Computed values

Ni2GeSi (Pmn21), +1.2% uniaxial strain along [001] / DFT (PBE) / volume per atom: 13.0 A^3/atom